We ran Stillinger-Weber (force field) on CdZnSSe (Pm) and found that its volume is 23.6 Å³/atom. When the TaAlSi (0001) surface (P3212) (6.7 Å film) is calculated with rev-vdW-DF2, the density of states within about 0.2 eV of the Fermi level is 0.715 states/eV per atom. When MgTa3B8 (P6/mmm) is calculated with r2SCAN, the lattice constant a is 3.075 Å and the lattice constant c is 13.54 Å. When a Zr substitutional on W (Zr_W) in TaW2Mo5 (I4/mmm) (1 in 8) is calculated with HSE06, the density of states within about 0.4 eV of the Fermi level is 0.385 states/eV per atom. We ran MACE-MPA-0 (machine-learned potential) on BaMg2AgGa (I4mm) and found that its volume is 26.7 Å³/atom. When La2Pd3AgP4 (P-4m2) is calculated with HSE03, the density of states within about 0.4 eV of the Fermi level is 0.270 states/eV per atom. When TiTa3Nb2Ge3 (R3) is calculated with MS1, the energy of formation is -0.01 eV/atom. We ran LDA on a slab cut parallel to the (010) plane of La5FeAg2 (about 12 Å thick (on the ordered crystal's own axes), with Ce for the outermost La) and found that its density of states within about 0.2 eV of the Fermi level is 1.783 states/eV per atom.